We ran transition-state theory on optB88-vdW//r²SCAN+rVV10 on the reaction Mo(MeCp)(CO)2(NO) → O* + C8H7MoNO2* (Mo(MeCp)(CO)2(NO) = dicarbonyl(methylcyclopentadienyl)(nitrosyl)molybdenum) on bare C54-phase TiSi₂(001) (1.57 nm² cell, gas at 10 Pa) (remark: r2SCAN+rVV10 missed its lab check on sticking probabilities; other bonds change too; the adsorbed molecule has a nearly broken bond; the slab has a lower form) and found that its kB T² d ln k/dT for the reaction from the adsorbed state at 250 °C is 0.07 eV and its log10 of the first-order rate constant for reaction of the adsorbed species, in s⁻¹, at 250 °C is 12.2.

We ran transition-state theory on optB88-vdW//r²SCAN+rVV10 on the reaction Ru(acac)2(CO)2 → Ru(acac)2(CO)* + CO* (Ru(acac)2(CO)2 = bis(acetylacetonato)dicarbonylruthenium) at a full inhibitor layer of aniline (bound by aniline → C6H6N* + ½ H2; 1.9 per nm²) on bare Ru(0001) slab (1.57 nm² cell, gas at 10 Pa) (remark: not checked against measurements; with estimated vibrations) and found that its kB T² d ln k/dT for the reaction from the adsorbed state at 250 °C is 0.23 eV, its log10 of the first-order rate constant for reaction of the adsorbed species, in s⁻¹, at 250 °C is 10.9, its common logarithm of the rate coefficient for the reverse process (per second) at 250 °C is 10.0 and its log10 of the one-way (forward) rate per site in s⁻¹ at 250 °C, with no reverse reaction is 4.1.

When the reaction Ru(EtCp)2 → C14H17Ru* + H* (by C-H scission, and then H2O leaves to the gas, taking the surface's OH with it; Ru(EtCp)2 = bis(ethylcyclopentadienyl)ruthenium) on native cobalt oxide, modelled as wurtzite CoO(0001) with 5.7 bridging OH/nm² (1.40 nm² cell, gas at 10 Pa) is calculated with transition-state theory on rev-vdW-DF2//r²SCAN+rVV10 (remark: this method missed its lab check on sticking probabilities; an approximate top, which may be no true saddle; other bonds change too; this method nearly closes the oxide's gap), the kB T² d ln k/dT for the reaction from the adsorbed state at 250 °C is 0.67 eV, the log10 of the first-order rate constant for reaction of the adsorbed species, in s⁻¹, at 250 °C is 6.4, the common logarithm of the rate coefficient for the reverse process (per second) at 250 °C is 8.2 and the lg of the reactive collision probability at the surface at 250 °C is -5.1.

We ran transition-state theory on rev-vdW-DF2//r²SCAN+rVV10 on the reaction O-H* + ZnEt2 → O-ZnEt* + C2H6 (ZnEt2 = diethylzinc) on amorphous Al2O3 with 7.2 OH per nm² (1.11 nm² cell, gas at 10 Pa) (remark: this method missed its lab check on sticking probabilities; one patch of a glass that a learned potential made; the slab has a lower form) and found that its kB T² d ln k/dT for the reaction from the adsorbed state at 250 °C is 0.34 eV, its log10 of the first-order rate constant for reaction of the adsorbed species, in s⁻¹, at 250 °C is 8.7, its common logarithm of the rate coefficient for the reverse process (per second) at 250 °C is -2.5 and its lg of the reactive collision probability at the surface at 250 °C is -1.3.